- SiC (space group P-4m2): HSEsol density of states within about 0.2 eV of the Fermi level 0.175 states/eV per atom
- Ag7Ni (space group C2/m): r2SCAN+rVV10 density of states within about 0.2 eV of the Fermi level 0.377 states/eV per atom
- RuCo5Cu2 (space group Immm), +4.5% shear strain between [001] and [100]: OFR2 density of states within about 0.2 eV of the Fermi level 1.079 states/eV per atom, spin polarisation near the Fermi level -43.82 %, largest spin moment on one atom 1.743 μB
- NiPtBi3 (space group P2_1/m), -0.75% uniaxial strain along [001]: HSE12s density of states within about 0.2 eV of the Fermi level 0.435 states/eV per atom
- W3CoNi4 (space group P4/mmm), on the lattice of Fe3CoNi4: OFR2 density of states within about 0.2 eV of the Fermi level 0.931 states/eV per atom, spin polarisation near the Fermi level -33.05 %, largest spin moment on one atom 1.593 μB
- InBi2Se4 (space group R-3m): vdW-DF3-opt1 density of states within about 0.2 eV of the Fermi level 0.582 states/eV per atom
- Hf4Sb2AsP (space group P-3m1): OFR2 density of states within about 0.2 eV of the Fermi level 0.226 states/eV per atom
- ReSSe (space group P3m1): MGGAC density of states within about 0.2 eV of the Fermi level 0.874 states/eV per atom
- Pt2ZnAl2 (space group P-3m1), at 8 GPa: r2SCAN+SOC density of states within about 0.2 eV of the Fermi level 0.287 states/eV per atom
- HfTa4Fe (space group C2/m): AM05 density of states within about 0.2 eV of the Fermi level 0.996 states/eV per atom, spin polarisation near the Fermi level -0.80 %, largest spin moment on one atom 0.487 μB
- ReNiSn (space group F-43m): MS-PBEl density of states within about 0.2 eV of the Fermi level 0.887 states/eV per atom, mean Fermi velocity 2.964 10⁵ m/s, spin polarisation near the Fermi level -35.04 %, largest spin moment on one atom 1.736 μB
- Ni4BSi (space group P4/mmm): optB88-vdW density of states within about 0.2 eV of the Fermi level 0.351 states/eV per atom